Computed values

We ran DFT-PBE on ZrFeP (space group #62) and found that its shear elastic modulus is 120.9 GPa and its Young modulus is 302 GPa.

We ran DFT-r2SCAN on TaNbOs (space group #107) and found that its shear elastic modulus is 94 GPa and its Young modulus is 253 GPa.

We ran DFT-r2SCAN on LiYSi (space group #189) and found that its shear elastic modulus is 51.7 GPa and its Young modulus is 122 GPa.

We ran DFT-r2SCAN on WRu8Pt (space group Amm2) and found that its shear elastic modulus is 190 GPa and its Young modulus is 479 GPa.

Experiment gives CuCl (F-43m) a shear modulus of 8.9 GPa and a Young's modulus of 24.8 GPa. We ran r2SCAN+rVV10 on CuCl (space group #225) and found that its shear elastic modulus is 12 GPa and its Young modulus is 33 GPa.

We ran r2SCAN+rVV10 on NaMnO2 (space group #63) and found that its shear elastic modulus is 24.4 GPa and its Young modulus is 64.8 GPa.

We ran r2SCAN+rVV10 on TlTaOCl4 (space group #5) and found that its shear elastic modulus is 17 GPa and its Young modulus is 41 GPa.

We ran DFT-r2SCAN on KScF4 (space group Cmcm) and found that its shear elastic modulus is 23 GPa and its Young modulus is 58 GPa.

When ScAu2Si2 (space group #139) is calculated with DFT-r2SCAN, the shear elastic modulus is 20 GPa and the Young modulus is 58 GPa.

We ran DFT-PBE on Hf2WRe3 (space group #194) and found that its shear elastic modulus is 74 GPa and its Young modulus is 201 GPa.

When LuScNiSi2 (space group #12) is calculated with DFT-r2SCAN, the shear elastic modulus is 73.9 GPa and the Young modulus is 184 GPa.

We ran DFT-r2SCAN on Fe3As2P4 (space group #58) and found that its shear elastic modulus is 152 GPa and its Young modulus is 354 GPa.

We ran r2SCAN+rVV10 on K3InAs2 (space group Ibam) and found that its shear elastic modulus is 10 GPa and its Young modulus is 25 GPa.

When RbTa(BO3)2 (space group #166) is calculated with DFT-r2SCAN, the shear elastic modulus is 42 GPa and the Young modulus is 106 GPa.

When HfNi3Au2 (space group #36) is calculated with DFT-r2SCAN, the shear elastic modulus is 71 GPa and the Young modulus is 190 GPa.

When V2Rh3Ir3 (space group R-3m) is calculated with DFT-r2SCAN, the shear elastic modulus is 203.8 GPa and the Young modulus is 503 GPa.